DFT results

crystal; space group; method; result
Tl3SbS3; R3m, no. 160; r2SCAN+rVV10; "density 7.13 g/cm³; cohesive energy 3.15 eV/atom"
Si: the Si(001) surface with 2 O and 4 H added, and 2 Si removed, structure ef62c2; -; DFT (r2SCAN); energy from the start -6.44 eV
Lu2O6S; C2/c, no. 15; DFT (r2SCAN); volume 11.2 Å³ per atom
SnS, doped with 10^18.33 cm⁻³ Na, grown at 360 °C with anion share 1; -; VASP (PBEsol); "log10 of the holes per cm³ 19.24; log10 of the solubility per cm³ 20.23; supersaturation -0.413 eV"